[DD-r²SCANH] I-copper tungsten sulfide: calculated Eg^dir = 2.947 eV
[LDA] LaYBi2 (C2/m, #12): density of states within about 0.4 eV of the Fermi energy = 0.188 states/eV per atom